Simulation summary

We ran HISS on K2Li4AsSb (Pmm2) and found that its bulk modulus B is 20 GPa. When MgCd<sub>5</sub>S<sub>4</sub>Te<sub>2</sub> (P3m1) is calculated with DFT (PBEsol) (remark: without LO-TO splitting), the ω<sub>max</sub>(Γ) is 343 1/cm. When Ga4P2AsSb (I-4) is calculated with DFT (PBEsol) (remark: without LO-TO splitting), the ω<sub>max</sub>(Γ) is 356 1/cm. When Y2C3N6 (C2/m) (-3% biaxial strain in the (001) plane) is calculated with HSE06 hybrid DFT, the softest optical mode frequency at q = 0 (negative if unstable) is 117.2 1/cm. We ran r2SCAN meta-GGA on alpha-tungsten trioxide (P4/ncc) (+3% [110] uniaxial strain, lateral dimensions fixed) and found that its energy relative to the unstrained structure is 13.68 meV/atom and its σ<sub>uniaxial</sub> (tensile > 0) is 10.57 GPa. When InY<sub>2</sub> (P6<sub>3</sub>/mmc) (+2.4% [1-100] uniaxial strain) is calculated with DFT (PBEsol), the softest optical mode frequency at q = 0 (negative if unstable) is 64.49 1/cm. We ran DFT (PBEsol) on Sn<sub>2</sub>TiO<sub>6</sub> (P-31m) (at the lattice parameters of ZrSn<sub>2</sub>O<sub>6</sub>) (remark: doubtful: two programs disagree under PBEsol) and found that its softest optical mode frequency at q = 0 (negative if unstable) is -29.52 1/cm. We ran DD-RSH-CAM on antiperovskite Na<sub>3</sub>TeH and found that its calculated E<sub>g</sub> is 4.30 eV. We ran MS-PBEl on MoWTa<sub>4</sub> (P4/mmm) and found that its electronic DOS in a window of about ±0.2 eV centered on the Fermi energy is 0.954 states/eV per atom. We ran r2SCAN meta-GGA on MgAg2Cu (I4/mmm) (-1.2% biaxial strain in the (110) plane) and found that its calculated E<sub>g</sub> is 0.00 eV. When fluorine (F) (P6<sub>3</sub>/m) is calculated with DFT-LDA, the average volume per atom is 11.2 Å³/atom. We ran SOGGA on lithium niobite (LiNbO<sub>2</sub>) (P6<sub>3</sub>/mmc) ((10-10) in-plane biaxial strain of +1%) and found that its softest optical mode frequency at q = 0 (negative if unstable) is 66.44 1/cm, its one-third of the trace of the high-frequency dielectric tensor is 8.514 and its directionally averaged long-wavelength refractive index is 2.918. When SrCuPF (P4/nmm) is calculated with DFT (PBEsol), the electronic DOS in a window of about ±0.2 eV centered on the Fermi energy is 0.337 states/eV per atom, the Hill shear modulus is 39.66 GPa, the Young's modulus E in the Hill approximation is 101.1 GPa, the elastic stiffness constant C<sub>11</sub> is 147.6 GPa, the elastic stiffness constant C<sub>12</sub> is 32.78 GPa and the elastic stiffness constant C<sub>13</sub> is 55.70 GPa. We ran r²SCAN+D3(BJ)-ATM on barium orthothiophosphate (Ba<sub>3</sub>P<sub>2</sub>S<sub>8</sub>) (R-3m) and found that its softest optical mode frequency at q = 0 (negative if unstable) is -31.32 1/cm, its one-third of the trace of the high-frequency dielectric tensor is 5.079, its directionally averaged long-wavelength refractive index is 2.254 and its extraordinary minus ordinary refractive index is -0.072. We ran DFT (PBEsol) on Mg3AlN3 (P4/mmm) and found that its electronic DOS in a window of about ±0.2 eV centered on the Fermi energy is 0.401 states/eV per atom, its Hill shear modulus is 32.42 GPa, its Young's modulus E in the Hill approximation is 88.24 GPa, its elastic stiffness constant C<sub>11</sub> is 182.0 GPa, its elastic stiffness constant C<sub>12</sub> is 77.37 GPa and its elastic stiffness constant C<sub>13</sub> is 48.98 GPa. When ZnPtSrSi<sub>2</sub> (F222) is calculated with vdW-DF, the electronic DOS in a window of about ±0.4 eV centered on the Fermi energy is 0.361 states/eV per atom. We ran r2SCAN meta-GGA on WGeSi (I4mm) and found that its electronic DOS in a window of about ±0.2 eV centered on the Fermi energy is 0.103 states/eV per atom. We ran DFT-LDA on Pb<sub>3</sub>SnSe<sub>2</sub>Te<sub>2</sub> (Fmm2) (remark: doubtful: it includes the strain energy of another functional's geometry) and found that its ΔH<sub>f</sub> is -0.35 eV per atom. When BiIn<sub>2</sub>AgI<sub>6</sub> (R3) is calculated with HSE06 hybrid DFT, the softest optical mode frequency at q = 0 (negative if unstable) is 21.18 1/cm. We ran DFT-LDA on Ge<sub>3</sub>SbGaTe<sub>6</sub> (R3m) and found that its electronic DOS in a window of about ±0.4 eV centered on the Fermi energy is 0.349 states/eV per atom. When magnesium cyanamide (MgCN<sub>2</sub>) (R-3m) is calculated with DFT (PBEsol), the softest optical mode frequency at q = 0 (negative if unstable) is 257.2 1/cm and the κ<sub>L</sub> perpendicular to c at 300 K is 20.23 W/m-K. When Zn<sub>3</sub>Cd<sub>3</sub>S<sub>2</sub>Te<sub>4</sub> (Cm) is calculated with Stillinger-Weber (force field), the Hill shear modulus is 25.98 GPa, the Young's modulus E in the Hill approximation is 68.08 GPa, the Poisson's ratio ν<sub>H</sub> in the Hill approximation is 0.310, the longitudinal sound speed in the polycrystalline material is 4.143 km s⁻¹, the aggregate shear-wave velocity V<sub>S</sub> is 2.173 km s⁻¹ and the Debye temperature (elastic) is 238.7 K. When Pb4SiGe5 (Cm) is calculated with r2SCAN meta-GGA, the ΔH<sub>f</sub> is 0.21 eV per atom. We ran DFT (PBEsol) on NiCo<sub>2</sub>Ge<sub>2</sub> (R3m) (at 12 GPa) (remark: without LO-TO splitting) and found that its ω<sub>max</sub>(Γ) is 302 1/cm.